First-principles data

SnAl₄O₈ [C2/m] / HSE06 / computed band gap 5.00 eV
Al₂BeSiO₆ [Pnma] / r2SCAN+rVV10 / density 3.90 g/cm³ / energy above competing phases 68 meV/atom / cohesive energy 6.48 eV/atom
inverse spinel Fe₂NiO₄ [Imma], (110) facet / r²SCAN (remark: may be polar) / surface energy 1.51 J/m²
BaSb₂Te₄ [Pnma], (101) facet / r2SCAN+rVV10 / surface energy 0.45 J/m²
Y₂SeS₂ [Immm], (103) facet / r2SCAN+rVV10 / surface energy 0.69 J/m²
Sr2ThGe4O12 [P4/nbm] / r²SCAN / volume 14.9 Å³ per atom
SnSi9 [P2/c] / r²SCAN / bulk modulus 89 GPa
V₂La₃N₆ [I4/mmm] / r²SCAN / density 6.58 g/cm³ / cohesive energy 6.06 eV/atom / states at Fermi level 0.25 per eV per atom
AgNaF₄ [Cmc2₁] / r2SCAN+rVV10 / formation energy -1.87 eV per atom
Ti6Ru6OsAl [R-3], (11-20) surface / r²SCAN / surface energy 3.02 J/m²
BiPb₃Cd₂ [I4₁/amd], (116) facet / r²SCAN / surface energy 0.34 J/m²
Ca₁₅Ge₁₇O₄₈ [P1] / r²SCAN / computed least direct gap 2.32 eV